Calculated properties

crystal; space group; functional; orbital magnetic moment of the most magnetic atom (r2SCAN) [μB]
Mn2BiSb; Pmmn; r²SCAN with spin-orbit coupling in second variation; 0.041